Calculated properties

* Ba3Au2 in R-3, +2% biaxial strain in the (0001) plane: PBEsol density of states within about 0.4 eV of the Fermi level 0.846 states/eV per atom, energy relative to the unstrained cell 1.945 meV/atom, mean in-plane stress, positive in tension 0.435 GPa
* Co6HfZr2Si6 in C2/m: r2SCAN density of states within about 0.4 eV of the Fermi level 0.493 states/eV per atom
* WTaS3Se in Pm: LAK density of states within about 0.4 eV of the Fermi level 0.370 states/eV per atom
* Sn5Pb7Si4 in P3m1: PBEsol density of states within about 0.4 eV of the Fermi level 0.312 states/eV per atom
* Ca3TiCAs2 in P-6m2: PBE density of states within about 0.4 eV of the Fermi level 0.605 states/eV per atom, largest spin moment on one atom 0.565 μB
* Hf2NbTiO8 in P-42m, -1.6% uniaxial strain along [001]: PBE (remark: doubtful) density of states within about 0.4 eV of the Fermi level 0.234 states/eV per atom, spin polarisation near the Fermi level 54.98 %
* Ba3TaPb2O9 in P4/mmm, cell parameters taken from Ba3TaTi2O9: r2SCAN density of states within about 0.4 eV of the Fermi level 0.065 states/eV per atom
* Au3Ga3Se5Te in Cm: PBE+D3(BJ) density of states within about 0.4 eV of the Fermi level 0.314 states/eV per atom